DFT results

LiPtTi4 (space group P4/mmm, #123), -0.8% (110) biaxial strain by r2SCAN → theoretical band gap 0.00 eV
AlAs2B (space group P-4m2, #115), (001) plane strained biaxially by +1%, remaining dimensions unchanged by mBJ+SOC → theoretical band gap 1.19 eV
AsB2P (space group P-4m2, #115) by HSE06 → theoretical band gap 1.81 eV
Co2GaLiO4 (space group I-42m, #121) by WC → theoretical band gap 0.32 eV
Al3As5B2 (space group I-4m2, #119) by DD-r2SCANH → theoretical band gap 1.37 eV
CaMnF6 (space group R-3) by HSE06 → theoretical band gap 5.64 eV
CaGaZn (space group P63/mmc, #194), external pressure of 0.5 GPa by SG4 → theoretical band gap 0.00 eV
SrLa2S2F4 (space group I4/mmm), +1% biaxial strain in the (001) plane, other dimensions held by HISS+SOC → theoretical band gap 3.12 eV
half-Heusler PdSnZr by WC → theoretical band gap 0.48 eV
MoGeO2 (space group C2/m), -3% biaxial strain in the (010) plane, other dimensions held by HSE06 → theoretical band gap 0.00 eV
B2 AlCo (space group Pm-3m, #221), sheared by +4.5% between the [001] and [110] axes by HSE06 → theoretical band gap 0.00 eV; vs measured: unstrained AlCo (Pm-3m): band gap 0 eV (metallic, no gap)
Al4IrSi2Sr (space group P4/mmm, #123) by HISS+SOC → theoretical band gap 0.00 eV
Br5H2In (space group P1, #1) by HSE06+D3(BJ) → theoretical band gap 4.03 eV
Ag2Ga2Se3Te (space group C2, #5) by HSE06 → theoretical band gap 1.32 eV
AsCaP3Pd2 (space group Imm2, #44), +2.4% (001) biaxial strain by HSE06 → theoretical band gap 0.00 eV
As3ScSe6 (space group R3m, #160), at the lattice parameters of ScSb3Se6 by HSE06+D3(BJ) → theoretical band gap 0.67 eV